First-principles data

r2SCAN + spin-orbit coupling predicts that Bi2S3 (R-3c) (remark: The undoped crystal's own electrons and holes change the coefficient by 10 μV/K or more up to 10¹⁸ per cm³ at 600 K and up to 10¹⁹ at 900 K, and the second set's often at heavier doping and lower temperature too. Those values hang on the gap, and on giving electrons and holes the same relaxation time. r2SCAN usually makes a gap too narrow. HSE06 gives these bands a gap of 0.86 eV) has an undoped a-axis Seebeck coefficient at 600 K of 365 μV K⁻¹, an undoped a-axis Seebeck coefficient at 900 K of 235 μV K⁻¹, a c-axis Seebeck coefficient α$_c$ (undoped, T = 600 K) of -55 μV K⁻¹ and a c-axis Seebeck coefficient α$_c$ (undoped, T = 900 K) of -44 μV K⁻¹.

r2SCAN + spin-orbit coupling gives monoclinic AgYCaSe$_3$ (P2$_1$/m) (remark: The undoped crystal's own electrons and holes change the coefficient by 10 μV/K or more up to 10¹⁸ per cm³ at 900 K, and the second set's often at heavier doping and lower temperature too. Those values hang on the gap, and on giving electrons and holes the same relaxation time. r2SCAN usually makes a gap too narrow. HSE06 gives these bands a gap of 1.52 eV) an undoped Seebeck coefficient at 600 K of -301 μV K⁻¹ and an undoped Seebeck coefficient at 900 K of -244 μV K⁻¹.

r2SCAN + spin-orbit coupling gives monoclinic ScAgSrSe$_3$ (P2$_1$/m) (remark: The undoped crystal's own electrons and holes change the coefficient by 10 μV/K or more up to 10¹⁸ per cm³ at 900 K, and the second set's often at heavier doping and lower temperature too. Those values hang on the gap, and on giving electrons and holes the same relaxation time. r2SCAN usually makes a gap too narrow. HSE06 gives these bands a gap of 1.40 eV) an undoped Seebeck coefficient at 600 K of -80 μV K⁻¹ and an undoped Seebeck coefficient at 900 K of -88 μV K⁻¹.

r2SCAN + spin-orbit coupling gives tetragonal ordered HgTe$_{0.75}$S$_{0.25}$ (P$\bar{4}$m2) (remark: The undoped crystal's own electrons and holes change the coefficient by 10 μV/K or more up to 10¹⁹ per cm³ at 300 K, up to 10²⁰ at 600 K and up to 10²⁰ at 900 K, and the second set's often at heavier doping and lower temperature too. Those values, of which some even have their sign reversed, hang on the gap, and on giving electrons and holes the same relaxation time. r2SCAN usually makes a gap too narrow. HSE06 gives these bands a gap of 0.02 eV) an undoped a-axis Seebeck coefficient at 300 K of -74 μV K⁻¹, an undoped a-axis Seebeck coefficient at 600 K of -51 μV K⁻¹, an undoped a-axis Seebeck coefficient at 900 K of -42 μV K⁻¹, a c-axis Seebeck coefficient α$_c$ (undoped, T = 300 K) of -13 μV K⁻¹, a c-axis Seebeck coefficient α$_c$ (undoped, T = 600 K) of -73 μV K⁻¹ and a c-axis Seebeck coefficient α$_c$ (undoped, T = 900 K) of -98 μV K⁻¹.

r2SCAN + spin-orbit coupling gives orthorhombic SnSrBa$_2$O (Imma) (remark: The undoped crystal's own electrons and holes change the coefficient by 10 μV/K or more up to 10¹⁹ per cm³ at 300 K, up to 10²⁰ at 600 K and up to 10²⁰ at 900 K, and the second set's often at heavier doping and lower temperature too. Those values, of which some even have their sign reversed, hang on the overlap, and on giving electrons and holes the same relaxation time. r2SCAN can close a real gap. HSE06 gives these bands no gap) an undoped a-axis Seebeck coefficient at 300 K of -32 μV K⁻¹, an undoped a-axis Seebeck coefficient at 600 K of -31 μV K⁻¹, an undoped a-axis Seebeck coefficient at 900 K of -21 μV K⁻¹, an intrinsic b-axis thermopower at 300 K of -2 μV K⁻¹, an intrinsic b-axis thermopower at 600 K of 32 μV K⁻¹ and an intrinsic b-axis thermopower at 900 K of 33 μV K⁻¹.

r2SCAN + spin-orbit coupling gives monoclinic AuAgP$_3$ (C2/m) (remark: The undoped crystal's own electrons and holes change the coefficient by 10 μV/K or more up to 10¹⁸ per cm³ at 300 K, up to 10¹⁹ at 600 K and up to 10²⁰ at 900 K, and the second set's often at heavier doping and lower temperature too. Those values, of which some even have their sign reversed, hang on the gap, and on giving electrons and holes the same relaxation time. r2SCAN usually makes a gap too narrow. HSE06 gives these bands a gap of 0.56 eV) a zero-doping Seebeck coefficient at 300 K in the third most conductive principal direction of 237 μV K⁻¹, a zero-doping Seebeck coefficient at 600 K in the third most conductive principal direction of 102 μV K⁻¹ and a zero-doping Seebeck coefficient at 900 K in the third most conductive principal direction of 28 μV K⁻¹.

r2SCAN + spin-orbit coupling gives PbFCl-type LaSF an undoped Seebeck coefficient at 900 K of -576 μV K⁻¹.

HSE06 + spin-orbit coupling predicts that monoclinic AuCuS$_4$ (P2/c) has a Seebeck coefficient S of the undoped material in its most conductive direction at 600 K of -51 μV K⁻¹, a Seebeck coefficient S of the undoped material in its most conductive direction at 900 K of 26 μV K⁻¹, a Seebeck coefficient S of the undoped material at 600 K along the axis of second-highest conductivity of -82 μV K⁻¹, a Seebeck coefficient S of the undoped material at 900 K along the axis of second-highest conductivity of -65 μV K⁻¹, a zero-doping Seebeck coefficient at 600 K in the third most conductive principal direction of 191 μV K⁻¹ and a zero-doping Seebeck coefficient at 900 K in the third most conductive principal direction of 162 μV K⁻¹.

r2SCAN + spin-orbit coupling gives Cu2WS4 (P-42m) an undoped Seebeck coefficient at 900 K of 32 μV K⁻¹.

HSE06 + spin-orbit coupling gives orthorhombic CoMoB (Pnma) an undoped Seebeck coefficient at 300 K of 1 μV K⁻¹, an undoped Seebeck coefficient at 600 K of 5 μV K⁻¹ and an undoped Seebeck coefficient at 900 K of 8 μV K⁻¹.

HSE06 + spin-orbit coupling predicts that orthorhombic SnAu$_2$S$_3$ (Cmc2$_1$) has an undoped a-axis Seebeck coefficient at 900 K of -108 μV K⁻¹, an intrinsic b-axis thermopower at 900 K of -670 μV K⁻¹ and a c-axis Seebeck coefficient α$_c$ (undoped, T = 900 K) of 203 μV K⁻¹.

r2SCAN + spin-orbit coupling predicts that monoclinic Al$_3$Mo (C2/m) (remark: The undoped crystal's own electrons and holes change the coefficient by 10 μV/K or more up to 10²⁰ per cm³ at 300 K, up to 10²¹ at 600 K and up to 10²¹ at 900 K, and the second set's often at heavier doping and lower temperature too. Those values, of which some even have their sign reversed, hang on the overlap, and on giving electrons and holes the same relaxation time. HSE06 gives these bands a gap of 0.09 eV) has an undoped Seebeck coefficient at 300 K of -17 μV K⁻¹, an undoped Seebeck coefficient at 600 K of -47 μV K⁻¹ and an undoped Seebeck coefficient at 900 K of -81 μV K⁻¹.

r2SCAN + spin-orbit coupling predicts that orthorhombic SnCu$_2$SeS$_2$ (Cmc2$_1$) (remark: The undoped crystal's own electrons and holes change the coefficient by 10 μV/K or more up to 10¹⁹ per cm³ at 300 K, up to 10²⁰ at 600 K and up to 10²⁰ at 900 K, and the second set's often at heavier doping and lower temperature too. Those values, of which some even have their sign reversed, hang on the gap, and on giving electrons and holes the same relaxation time. r2SCAN usually makes a gap too narrow. HSE06 gives these bands a gap of 0.60 eV) has an undoped a-axis Seebeck coefficient at 300 K of -92 μV K⁻¹, an undoped a-axis Seebeck coefficient at 600 K of -106 μV K⁻¹, an undoped a-axis Seebeck coefficient at 900 K of -151 μV K⁻¹, an intrinsic b-axis thermopower at 300 K of -44 μV K⁻¹, an intrinsic b-axis thermopower at 600 K of -45 μV K⁻¹ and an intrinsic b-axis thermopower at 900 K of -57 μV K⁻¹.

r2SCAN + spin-orbit coupling gives tetragonal Ag$_{2}$BeGeO$_{4}$ (No. 82) (remark: The undoped crystal's own electrons and holes change the coefficient by 10 μV/K or more up to 10¹⁹ per cm³ at 900 K, and the second set's often at heavier doping and lower temperature too. Those values, of which some even have their sign reversed, hang on the gap, and on giving electrons and holes the same relaxation time. r2SCAN usually makes a gap too narrow. HSE06 gives these bands a gap of 2.16 eV) an undoped a-axis Seebeck coefficient at 600 K of -642 μV K⁻¹, an undoped a-axis Seebeck coefficient at 900 K of -443 μV K⁻¹, a c-axis Seebeck coefficient α$_c$ (undoped, T = 600 K) of -796 μV K⁻¹ and a c-axis Seebeck coefficient α$_c$ (undoped, T = 900 K) of -527 μV K⁻¹.

HSE06 + spin-orbit coupling predicts that monoclinic BiIrAs (P2$_1$/c) has a Seebeck coefficient S of the undoped material in its most conductive direction at 300 K of 260 μV K⁻¹, a Seebeck coefficient S of the undoped material in its most conductive direction at 600 K of 169 μV K⁻¹, a Seebeck coefficient S of the undoped material in its most conductive direction at 900 K of 124 μV K⁻¹, a Seebeck coefficient S of the undoped material at 300 K along the axis of second-highest conductivity of -71 μV K⁻¹, a Seebeck coefficient S of the undoped material at 600 K along the axis of second-highest conductivity of -72 μV K⁻¹ and a Seebeck coefficient S of the undoped material at 900 K along the axis of second-highest conductivity of -85 μV K⁻¹.

HSE06 + spin-orbit coupling gives monoclinic ZrCu$_2$TeS$_2$ (C2/m) a Seebeck coefficient S of the undoped material in its most conductive direction at 300 K of 547 μV K⁻¹, a Seebeck coefficient S of the undoped material in its most conductive direction at 600 K of 304 μV K⁻¹, a Seebeck coefficient S of the undoped material in its most conductive direction at 900 K of 220 μV K⁻¹, a Seebeck coefficient S of the undoped material at 300 K along the axis of second-highest conductivity of 799 μV K⁻¹, a Seebeck coefficient S of the undoped material at 600 K along the axis of second-highest conductivity of 473 μV K⁻¹ and a Seebeck coefficient S of the undoped material at 900 K along the axis of second-highest conductivity of 366 μV K⁻¹.